[PET-OMAD-S (machine-learned potential)] WMoCuAl5 [P4/mmm], neutral Cu-on-Mo antisite, 32-atom cell, from the pure elements: formation energy = 0.8 eV
[PET-OMAD-S+D3(BJ) (machine-learned potential)] Sn2SSe3 [P-1, triclinic], neutral sulfur-on-selenium antisite (site 2 of 3), 24-atom cell, μ_i = μ_i(pure element): formation energy = -0.3 eV
[MACE-MPA-0 (machine-learned potential)] cadmium telluride (CdTe) [I-4m2, tetragonal], neutral cadmium vacancy, (001) biaxial strain ε = +0.75%, 32-atom cell, Te-rich limit: formation energy = 0.3 eV
[SevenNet-l3i5+D3(BJ) (machine-learned potential)] In2GaAlO6 [P1], neutral O vacancy (next to 3 In), 30-atom cell, from the pure elements: formation energy = 2.6 eV
[RPBE] WHfCN [P3m1, trigonal], neutral nitrogen vacancy, 36-atom cell, μ_i = μ_i(pure element) (remark: doubtful: it includes the strain energy of another functional's geometry): formation energy = 3.5 eV
[PET-OMat-S (machine-learned potential)] PtZn2 intermetallic [Fm-3m, cubic], neutral zinc vacancy, in the zinc-rich limit, using a cell of 24 atoms: formation energy = 1.7 eV
[GGA-PBEsol] indium gallium aluminum phosphide (In2Ga2AlP5) [Cm, monoclinic], neutral copper at an interstitial site, 30-atom cell, μ_i = μ_i(pure element): formation energy = 1.8 eV
[GGA-PBEsol] titanium tin sulfide (TiSnS4) [P-3m1, trigonal], neutral tin vacancy, 24-atom cell, μ_i = μ_i(pure element) (remark: doubtful: it includes the strain energy of another functional's geometry): formation energy = 3.1 eV